r2SCAN+rVV10 gives K₃Ce₂ZrSe₆ [C2/m, monoclinic] a first-neighbor distance r(Zr–Se) of 2.76 Å, a first-neighbor distance r(Ce–Se) of 2.95 Å and a first-neighbor distance r(K–Se) of 3.22 Å.
r2SCAN+rVV10 predicts that Rb₃VTeSe₃ [R3m, rhombohedral] has a first-neighbor distance r(V–Se) of 2.27 Å, a first-neighbor distance r(V–Te) of 2.57 Å and a first-neighbor distance r(Rb–Se) of 3.40 Å.
DFT-r2SCAN predicts that Y2MnIr3 [R-3m] has a first-neighbor distance r(Mn–Ir) of 2.59 Å and a first-neighbor distance r(Y–Ir) of 3.00 Å.
r2SCAN+U gives PbAc₂NiO₆ [C2/m, monoclinic] a first-neighbor distance r(Ni–O) of 2.06 Å, a first-neighbor distance r(Pb–O) of 2.16 Å and a first-neighbor distance r(Ac–O) of 2.49 Å.
r2SCAN+U+rVV10 predicts that MnGa₂Cl₈ [C2/m, monoclinic] has a first-neighbor distance r(Ga–Cl) of 2.13 Å and a first-neighbor distance r(Mn–Cl) of 2.54 Å.
DFT-r2SCAN gives Mn₃FeSi₄ [R3, rhombohedral] a first-neighbor distance r(Fe–Si) of 2.25 Å and a first-neighbor distance r(Mn–Si) of 2.32 Å.
DFT-r2SCAN gives Sc2Rh5Si3 [Cmc21] a first-neighbor distance r(Rh–Si) of 2.33 Å, a first-neighbor distance r(Sc–Si) of 2.66 Å and a first-neighbor distance r(Sc–Rh) of 2.75 Å.
DFT-r2SCAN predicts that SrPtSn4 [Cmcm] has a first-neighbor distance r(Pt–Sn) of 2.69 Å, a first-neighbor distance r(Sn–Sn) of 3.16 Å and a first-neighbor distance r(Sr–Sn) of 3.35 Å.
r2SCAN+rVV10 predicts that Hg₃HfSe₂Cl₆ [P-3m1, trigonal] has a first-neighbor distance r(Hf–Cl) of 2.45 Å and a first-neighbor distance r(Hg–Se) of 2.52 Å.
r2SCAN+rVV10 gives Ag₃SiTe₄ [I-42m, tetragonal] a first-neighbor distance r(Si–Te) of 2.53 Å and a first-neighbor distance r(Ag–Te) of 2.74 Å.
r2SCAN+rVV10 predicts that C₅H₉AuBr₃N [Pnma, orthorhombic] has a first-neighbor distance r(H–C) of 1.09 Å, a first-neighbor distance r(N–C) of 1.15 Å, a first-neighbor distance r(Au–C) of 1.96 Å and a first-neighbor distance r(Au–Br) of 2.42 Å.
DFT-r2SCAN predicts that Ni₄CuAl₃ [P4/mmm, tetragonal] has a first-neighbor distance r(Ni–Al) of 2.43 Å and a first-neighbor distance r(Ni–Cu) of 2.45 Å.
DFT-r2SCAN gives Co₃Ni₈ [C2/m, monoclinic] a first-neighbor distance r(Ni–Ni) of 2.43 Å, a first-neighbor distance r(Co–Co) of 2.44 Å and a first-neighbor distance r(Co–Ni) of 2.45 Å.
DFT-r2SCAN predicts that Mg₂Pd₃Hg [Cmmm, orthorhombic] has a first-neighbor distance r(Mg–Pd) of 2.76 Å and a first-neighbor distance r(Pd–Hg) of 2.78 Å.
DFT-r2SCAN gives HfMnZn₄ [F-43m, cubic] a first-neighbor distance r(Zn–Zn) of 2.51 Å, a first-neighbor distance r(Hf–Zn) of 2.94 Å and a first-neighbor distance r(Mn–Zn) of 2.94 Å.
DFT-r2SCAN predicts that SrGa₂P₂ [R-3m, rhombohedral] has a first-neighbor distance r(Ga–Ga) of 2.43 Å, a first-neighbor distance r(Ga–P) of 2.45 Å and a first-neighbor distance r(Sr–P) of 3.05 Å.
r2SCAN+rVV10 predicts that CsPmIn2Br6 [R3] has a first-neighbor distance r(Pm–Br) of 2.85 Å, a first-neighbor distance r(In–Br) of 3.12 Å and a first-neighbor distance r(Cs–Br) of 3.46 Å.
DFT-r2SCAN gives Ti₃MnAl₃Ge₂ [P-62m, hexagonal] a first-neighbor distance r(Mn–Al) of 2.47 Å, a first-neighbor distance r(Al–Ge) of 2.52 Å and a first-neighbor distance r(Ti–Mn) of 2.59 Å.
DFT-r2SCAN predicts that IrP3O9 [Cc] has a first-neighbor distance r(P–O) of 1.49 Å and a first-neighbor distance r(Ir–O) of 2.02 Å.
r2SCAN+rVV10 predicts that C₉H₁₄Cl₂OTi [P2₁, monoclinic] has a first-neighbor distance r(H–C) of 1.08 Å, a first-neighbor distance r(C–C) of 1.41 Å, a first-neighbor distance r(C–O) of 1.43 Å, a first-neighbor distance r(Ti–C) of 2.12 Å and a first-neighbor distance r(Ti–Cl) of 2.30 Å.
r2SCAN+rVV10 gives CsScSe4 [P4/nbm] a first-neighbor distance r(Se–Se) of 2.40 Å, a first-neighbor distance r(Sc–Se) of 2.85 Å and a first-neighbor distance r(Cs–Se) of 3.65 Å.
DFT-r2SCAN gives CdAl₂Se₄ [Fd-3m, cubic] a first-neighbor distance r(Al–Se) of 2.58 Å and a first-neighbor distance r(Cd–Se) of 2.61 Å.
DFT-r2SCAN predicts that CaAg2Au [P21/c] has a first-neighbor distance r(Ag–Au) of 2.76 Å, a first-neighbor distance r(Ag–Ag) of 2.77 Å and a first-neighbor distance r(Ca–Au) of 3.04 Å.
r2SCAN+rVV10 gives LaCu₂Sb₂O₄Se₂ [I4/mmm, tetragonal] a first-neighbor distance r(Sb–O) of 2.17 Å, a first-neighbor distance r(Cu–Se) of 2.44 Å and a first-neighbor distance r(La–O) of 2.47 Å.